Simulation summary

Task: estimate the PBE+D3(BJ) result for ReS₄Ta (space group P3̄m1, No. 164) (at 6 GPa).
Answer: a 3.182 Å, unit-cell edge length c 22.41 Å, crystallographic density Dx 8.373 g/cm³, average nearest-neighbor distance 2.407 Å and mean bond length between the Ta site and its 6 nearest neighbours 2.432 Å